Calculated properties

Al4CuGa2La (P4/mmm, No. 123)
functional: r²SCAN
states at the Fermi level per eV per atom of its element (La 5d): 0.28
states at the Fermi level per eV per atom of its element (La 4f): 0.13
states at the Fermi level per eV per atom of its element (Cu 3d): 0.057
states at the Fermi level per eV per atom of its element (Ga 4s): 0.042
states at the Fermi level per eV per atom of its element (Ga 4p): 0.17
states at the Fermi level per eV per atom of its element (Al 3p): 0.13